Computed values

Crystal  Method  Remark  Elevation above the unadsorbed surface's outermost atom at the energetically lowest site [angstrom]
isolated Rh atom on F–Si(111) with one F bonded to every outermost Si atom  r2SCAN+rVV10  the adatom is metastable, as it's lower once it enters or rearranges the surface; it lies within the top layers, so is no ordinary adatom; may depend on the cell and k-mesh; an idealized termination  -2.13